Calculated properties

rev-vdW-DF2 predicts that a sheet of 1T-vanadium ditelluride (2 layers) has a net magnetic moment of 0.23 μB per atom. RPBE+D3 gives a neutral S-on-Se antisite defect (site 2 of 3) in ordered GaSe0.75S0.25 (P3m1) (under +2% of biaxial strain in the (0001) plane, 32-atom cell, from the pure elements) (remark: doubtful: it includes the strain energy of another functional's geometry) a formation energy of -0.17 eV. PBE predicts that Mn3Pd2Au(010) (Cmmm) (18.1 Å film) has a net magnetic moment of 2.16 μB per atom. HSE06 gives a neutral Al vacancy in In2AlNP2 (P3m1) (24-atom cell) (remark: doubtful: the step to a band edge, which was taken from another method's bands, may not hold here) a theoretical gap between filled and empty levels of 0.000 eV. PBE gives a (010) film of NbMn (about 11 Å thick ({110} on the underlying cubic axes)) a density of states within about 0.2 eV of the Fermi level of 1.004 states/eV per atom, a spin polarisation near the Fermi level of 12.00 % and a largest spin moment on one atom of 2.062 μB. In the lab, LiNbO3 (R3c) shows a = 5.147, c = 13.856 Å (hexagonal axes). PBEsol predicts that ferroelectric LiNbO3 (R3c) (remark: doubtful) has a lattice constant c of 13.81 Å. r²SCAN+D3(BJ) gives MgIn2 (C2/m) a density of states within about 0.2 eV of the Fermi level of 0.374 states/eV per atom and a mean Fermi velocity of 12.43 10⁵ m/s. PBE gives HfZr2TiO8 (I-4) a lattice constant a of 5.064 Å and a lattice constant c of 10.54 Å. HSE06@PBE predicts that SrCdZnAs2(11-20) (P3m1) (6.5 Å film) has an electron affinity of 3.27 eV. WC predicts that P at the Se position (site 1 of 3) in ordered Cd0.8Zn0.2Se (I-4m2) (10% P) (remark: doubtful) has a net spin moment of the cell of 0.334 μB and a largest spin moment on one atom of 0.139 μB. r2SCAN predicts that a neutral Os-on-Se antisite defect in pyrite-type osmium diselenide (24-atom cell) (remark: doubtful) has a density of states within about 0.4 eV of the Fermi level of 0.246 states/eV per atom. PBE predicts that Lu substituting for Y in La3Y (P63/mmc) (1 in 6) has a density of states within about 0.4 eV of the Fermi level of 1.762 states/eV per atom.